Within HSE06, Ca3N6W2 [I4/mmm] (remark: doubtful: it includes the strain energy of another functional's geometry) is found to have a formation enthalpy of -0.92 eV per atom.
Within optB88-vdW, CaSc2Zn6 [P6/mmm] is found to have a formation enthalpy of -0.35 eV per atom.
Within PBEsol, AgCoRu2 [P4/mmm] is found to have a formation enthalpy of 0.40 eV per atom.
Ti2Ag2CoCuAl2 [P-4m2] was studied in PBEsol, where its formation enthalpy equals -0.21 eV per atom.
Within r2SCAN, CoMgO6Zn4 [P3] (remark: doubtful: it includes the strain energy of another functional's geometry) is found to have a formation enthalpy of -1.78 eV per atom.
Within PBEsol, AgAl3NiRh [Amm2] is found to have a formation enthalpy of -0.57 eV per atom.
Ba2Br2MgS2 [I4/mmm] was studied in SevenNet-0 (machine-learned potential), where its formation enthalpy equals -2.00 eV per atom.
Within HSE06, Co9HfZr2 [R-3m] (remark: doubtful: it includes the strain energy of another functional's geometry) is found to have a formation enthalpy of 0.38 eV per atom.